DFT results

[r2SCAN] Na2AsS3 (C2/m): electron density of states mass = 1.1 m_e, effective density of conduction states at 300 K = 3e+19 per cm³, distance to the next conduction band = 0.81 eV, hole mass = 1.8 m_e, hole density of states mass = 3.2 m_e, effective density of valence states at 300 K = 1.4e+20 per cm³
[r2SCAN] Ba2 Cs1 I1 O6 (R-3, no. 148): electron density of states mass = 0.61 m_e, effective density of conduction states at 300 K = 1.2e+19 per cm³, distance to the next conduction band = 1.62 eV, hole mass = 2.6 m_e, hole density of states mass = 5.1 m_e, effective density of valence states at 300 K = 2.9e+20 per cm³
[r²SCAN+rVV10] C25H24AgN8O3P (P1, no. 1): electron density of states mass = 9.5 m_e, effective density of conduction states at 300 K = 7.4e+20 per cm³, distance to the next conduction band = 0.04 eV, hole density of states mass = 17 m_e, effective density of valence states at 300 K = 1.8e+21 per cm³, distance to the next valence band = 0.15 eV
[r²SCAN+rVV10] C7H3N4I (P2_1, no. 4): electron density of states mass = 11 m_e, effective density of conduction states at 300 K = 8.7e+20 per cm³, distance to the next conduction band = 0.00 eV, hole mass = 2.4 m_e, hole density of states mass = 2.3 m_e, effective density of valence states at 300 K = 9e+19 per cm³
[r²SCAN+rVV10] Br8 Ca1 Cs3 K3 (R-3m, no. 166): electron density of states mass = 0.43 m_e, effective density of conduction states at 300 K = 7e+18 per cm³, distance to the next conduction band = 0.62 eV, hole mass = 6.6 m_e, hole density of states mass = 9.7 m_e, effective density of valence states at 300 K = 7.6e+20 per cm³
[r2SCAN] Ge1 Pd1 S1 (Pca2_1, no. 29): electron density of states mass = 0.43 m_e, effective density of conduction states at 300 K = 7.1e+18 per cm³, distance to the next conduction band = 0.54 eV, hole mass = 0.43 m_e, hole density of states mass = 1.2 m_e, effective density of valence states at 300 K = 3.5e+19 per cm³
[r²SCAN+rVV10] FrMg4P3 (P4/mmm): electron density of states mass = 0.35 m_e, effective density of conduction states at 300 K = 5.2e+18 per cm³, distance to the next conduction band = 0.64 eV, hole mass = 1.4 m_e, hole density of states mass = 3.0 m_e, effective density of valence states at 300 K = 1.3e+20 per cm³
[r²SCAN+rVV10] CsYPuI6 (P312): electron density of states mass = 6.7 m_e, effective density of conduction states at 300 K = 4.4e+20 per cm³, distance to the next conduction band of its spin = 0.03 eV, distance to the conduction bottom of the other spin = 0.11 eV, hole density of states mass = 17 m_e, effective density of valence states at 300 K = 1.7e+21 per cm³
[r2SCAN] O6 W1 Y2 (P2_12_12_1, no. 19): electron density of states mass = 4.5 m_e, effective density of conduction states at 300 K = 2.4e+20 per cm³, distance to the next conduction band = 0.00 eV, hole mass = 6.3 m_e, hole density of states mass = 7.2 m_e, effective density of valence states at 300 K = 4.8e+20 per cm³
[r²SCAN+rVV10] As1 O3 Y1 (R-3, no. 148): electron density of states mass = 4.4 m_e, effective density of conduction states at 300 K = 2.3e+20 per cm³, distance to the next conduction band = 0.21 eV, hole mass = 7.2 m_e, hole density of states mass = 18 m_e, effective density of valence states at 300 K = 1.9e+21 per cm³
[r2SCAN] Cs4 Mo3 O20 U3 (P1, no. 1): electron density of states mass = 27 m_e, effective density of conduction states at 300 K = 3.5e+21 per cm³, distance to the next conduction band = 0.01 eV, hole mass = 11 m_e, hole density of states mass = 8.5 m_e, effective density of valence states at 300 K = 6.3e+20 per cm³
[r2SCAN] Co2 K1 Se3 (P2_1/m, no. 11): electron density of states mass = 8.0 m_e, effective density of conduction states at 300 K = 5.6e+20 per cm³, distance to the next conduction band of its spin = 0.00 eV, hole mass = 2.0 m_e, hole density of states mass = 3.4 m_e, effective density of valence states at 300 K = 1.6e+20 per cm³